DFT results

Task: estimate the HSE result for a neutral Te vacancy in wurtzite CdTe (P63mc) (36 atoms per supercell).
Answer: computed electronic gap between occupied and empty levels 1.615 eV

Task: estimate the HSE06@PBE result for the (11-20) facet of AuIrRb4C4 (P-3m1) (5.5-Å-thick slab) (remark: doubtful: the k-mesh, or the interpolation on it, may be too coarse).
Answer: E_vac − E_CBM 1.09 eV

Q: What does PBE+D3(BJ) give for a substitutional P impurity at the Se site in 1T-TaSe2 (P-3m1) (5.56% P-doped, under -2.25% (0001) epitaxial strain)?
A: The D(E) averaged from about 0.4 eV below to about 0.4 eV above E_F is 0.449 states/eV per atom.

Q: What does MACE-MPA-0 (machine-learned potential) give for TiZrO4 (Pmma)?
A: The formation enthalpy is -3.33 eV/atom.
Experimentally, TiZrO4 (Pbcn) has a formation enthalpy of -2024.1 kJ/mol (298 K).

Task: estimate the Buckingham (force field) result for the (010) facet of TiO2 (Pnma) (5.7-Å-thick slab).
Answer: surface energy γ 0.71 J m⁻²
In experiments on TiO2 (rutile, P42/mnm), the mean surface energy is 2.2 J/m² (calorimetry).

Task: estimate the GGA-PBE result for the (100) surface of PtPdSi2 (Pmn21) (7.2 Å film).
Answer: mean distance to the closest neighbouring atom 2.395 Å, separation of the film's two opposite outermost atomic planes 5.312 Å and minimum distance between any two atoms 2.359 Å

Q: What does DFT-LDA give for the (111) facet of fcc Ni (6.1-Å-thick slab)?
A: The D(E) averaged from about 0.2 eV below to about 0.2 eV above E_F is 2.047 states/eV per atom, the spin polarization near the Fermi level is -83.51 % and the maximum local spin moment is 0.686 μ_B.

Q: What does GGA-PBE give for MoGe (P213)?
A: The atomic volume is 15.6 A^3/atom.

Q: What does SevenNet-l3i5+D3(BJ) (machine-learned potential) give for Tl2O (R-3m)?
A: The formation enthalpy is -0.61 eV/atom.
In the lab, Tl2O (R-3m) shows a formation enthalpy of -179 kJ/mol (298 K).

Q: What does GGA-PBEsol give for a substitutional F impurity at the O site (6-fold site) in WNiSr2O6 (I4/m) (site fraction 1/18) (remark: doubtful)?
A: The total spin moment per cell is 5 μ_B and the maximum local spin moment is 1.412 μ_B.

Q: What does LAK give for a neutral Al vacancy in Al4Sb3P (P-43m) (32-atom cell, μ_i = μ_i(pure element)) (remark: doubtful: it includes the strain energy of another functional's geometry)?
A: The defect formation enthalpy ΔH_f is 2.69 eV.

Task: estimate the r²SCAN result for Sn2AuLi (P-3m1).
Answer: D(E) averaged from about 0.4 eV below to about 0.4 eV above E_F 0.342 states/eV per atom

Q: What does HSEsol give for the (11-20) facet of Zn2CdMg2S5 (R3m) (7.9-Å-thick slab)?
A: The ionization potential (IP) is 6.81 eV.

Q: What does HSE give for Ga substituting for Zn (site 2 of 3) in 9R-ZnS (R3m) (8.33% Ga)?
A: The computed largest E_g near the Fermi energy is 2.217 eV and the computed electronic gap between occupied and empty levels is 0.000 eV.
As measured, undoped ZnS (phase not stated) has a band gap of 3.54 eV (bulk).

Task: estimate the PET-OMAD-S (machine-learned potential) result for AlGaS3 (C2/m).
Answer: bulk elastic modulus 77 GPa

Q: What does SevenNet-0 (machine-learned potential) give for the (10-10) facet of AlRhTh (P-62m) (18.4-Å-thick slab)?
A: The surface energy γ is 1.06 J m⁻².